Within rev-vdW-DF2, the reaction ScCp2Cl* → Sc(cyclo[CCHCHCHCH])CpCl* + H* on Al/Sc-terminated Al3Sc(111) precovered with 5.4 C2H5 per nm² (2.03 nm² cell) (remark: the barrier may be too high, as the path starts above the reactants' lowest state) is found to have a length of the breaking C-H bond in the transition state of 1.50 Å, an abs(ν_imag) at the TS, rigid slab of 889 cm⁻¹, a Bader charge on the adsorbate in the transition state (net) of -1.06 e and a ZPE correction to the forward barrier of -0.20 eV.
Within r²SCAN+rVV10, the etch step CF3I(g) → CF2 (on 1 Al) + F (on 1 Al) + I (on 1 Al), where the CF2 is held only through its F, with no bond from its C to the surface (CF3I breaking its C-I bond) on bare AlN(10-10) (0.93 nm² cell) (remark: charges from the smooth valence density) is found to have a q_Bader(TS) summed over the atoms from the gas of -0.36 e.
A P atom (bonded to 2 H and C) of gaseous (tert-butyl)phosphine (PH2(tBu)) (isolated molecule) was studied in all-electron r²SCAN ΔSCF on r²SCAN+rVV10 geometries, where its P 2p3/2 BE shift from P with 3 bonded H neighbors in PH3 vapor equals -1.04 eV.
Within r²SCAN+rVV10, the (110) surface of rock salt (Fm-3m) GaN (with water at a chemical potential of -1.0 eV from a free molecule's energy at 0 K, lowest termination found) (remark: this method missed its lab check) is found to have a γ_surf of -0.77 J m⁻².
Within RPBE//rev-vdW-DF2, the reaction CH3CH2CH2CH* → CH3CH2CH2C* + H* on Si/Ti-terminated C54-TiSi2(131) (axes a < b < c) is found to have a transition-state energy relative to the adsorbed reactant of 0.84 eV.
the reaction Hf(N(CH3)2)3(NH3)(Cp)* → Hf(N(CH3)2)3(NH2)(Cp)* + H* on Hf/N-terminated HfN(100) was studied in optB88-vdW//rev-vdW-DF2 (remark: this method puts whole depositions too far uphill), where its surface reaction energy ΔE, each adsorbate in its own cell equals -1.73 eV.
Within rev-vdW-DF2, Ag substitutional at the Mo site of freestanding single-layer 2H-MoSe2 is found to have a stable charge state at midgap Fermi level of 0.00 e.
Within r²SCAN+rVV10, tin disulfide (SnS2) in P-3m1 (1T polytype, in shear on (0001) along [1-100], other stresses relaxed) (remark: the indices depend on the axes' setting, which may be turned 180° about c from the usual one) is found to have a τ_true(γ = 8.6%) of 0.37 GPa, a τ_true(γ = 9.2%) of 0.36 GPa, a τ_true(γ = 10.5%) of 0.35 GPa and a τ_true(γ = 14%) of 0.25 GPa.
An O atom (bonded to 2 Si at 1.64 to 1.67 Å with an angle of 141°; 2.6 Å from the defect's centre; 0.4 Å into the Si from the interface) at a Si vacancy (charge -1; spin moment 1 μB; 2.9 Å into the Si from the interface) in a stack of SiO2 on Si(110) was studied in HSE (remark: one small model of the interface), where its ground-state O partial charge from intrinsic atomic orbitals equals -0.90 e.
Si-substituted AlSb (F-43m, Al-site dopant fraction 6.25%, dopant concentration 1.1×10²¹ cm⁻³) (periodic array of neutral dopants, at the undoped r2SCAN+rVV10 lattice, no spin-orbit coupling) was studied in r²SCAN (remark: not checked against measurements; its carriers are neither clearly free nor bound; the conduction band edge is ill-defined), where its energy shift on doping of the lowest component of the split conduction band minimum equals -0.205 eV, its spectral weight of the lowest sublevel of the split CBM equals 54 %, its doping-induced shift of the second-lowest level of the split conduction band edge equals 0.064 eV and its spectral weight of the second-lowest CBM-derived level equals 43 %.
Within r²SCAN ΔSCF on r²SCAN+rVV10 geometries, a surface Si atom (bonded to H and 3 O; 1.4 Å below the adsorbate-free surface's top heavy atom) beside reacted SiH3(NMe2) (split into C2H8NSi (on O) and H (on Si)) on dried a-SiO2 slab with a free OH coverage of 1.4 nm⁻² and strained Si exposed at the surface (coverage 0.69 per nm²) (remark: its lab check passed, but had no case like this; one small patch, and a learned potential made the glass; the surface is metastable, as it has a lower form; other products may be lower) is found to have a binding energy E_b of the silicon 2p3/2 level with respect to the vacuum level of the surface without adsorbates (calibrated to one measured line) of 108.43 eV, a silicon 2p3/2 core-electron binding energy shift (ΔCEBE) from the same level in the substrate of -0.38 eV, an initial-state part of BE(Si 2p3/2) − BE(substrate Si 2p3/2) of -0.34 eV and a relaxation contribution to the Si 2p3/2 chemical shift with respect to the substrate peak of -0.04 eV.
Within r²SCAN, S at the (11-22)[1-100] symmetric tilt grain boundary in hcp Ru (one solute atom per 0.95 nm²) (remark: this method missed its lab check) is found to have a segregation energy at the most stable site, relative to a substitutional site in bulk Ru (negative = favorable segregation) of -0.89 eV.
Within r²SCAN+rVV10, a gain peak (mostly the antisymmetric deformation of CH3 bonded to Si) in the infrared difference spectrum (after less before, reacting groups only, field normal to the surface, 20 cm-1 line width) of the step O-H* + SiMe3(NMe2) → O-SiMe3* + HNMe2 on dimerized Ge(100)-(2×1) slab with one Ge–OH and one Ge–H bond per dimer (all Ge–OH on the same side of the row) (1.3 nm² cell) (remark: not checked against measurements; the product may have lower forms) is found to have a height-matched single-line IR intensity gained per simulation cell of 4.3 km/mol.
Within r²SCAN, one oxygen atom introduced into the amorphous WSi2 structure (in one cell, at the highest saddle of the easiest endless path, with nearby atoms Si 1.71, Si 1.97, W 2.24 Å away) (remark: a learned potential made the glass) is found to have an O Bader charge of -1.60 e, an approximate partial volume of O of 6.6 Å³ and a displacement of the most displaced host atom (Si) of 1.49 Å.
Within HISS, C_O in hafnia (HfO2) in Pca21 (on the O site with 4 Hf neighbours at a mean 2.18 Å, net spin 1 μB at charge +5 and 0 μB at charge +4) (remark: it has rearranged away from the named sites; one charge is never the lowest (negative U); an unsure charge correction; a lower structure may be missing; this method missed its lab check) is found to have a (+5/+4) charge transition level above the VBM of 2.17 eV and a (+5/+4) charge transition level below the CBM of 4.80 eV.
Within r²SCAN+rVV10, a single Na adatom on Si(100)-(2×1), with one Cl on each dimer atom (remark: may depend on the cell and k-mesh) is found to have a d(ad–Cl), shortest, most stable site of 2.74 Å, a perpendicular height over the clean surface's highest atom, in the most favorable site of -0.06 Å, an atoms-in-molecules (AIM) charge at the lowest-energy site of 0.90 e and an adatom local spin magnetic moment, magnitude, by Hirshfeld analysis at the energetically most favourable site of 0.00 μ_B.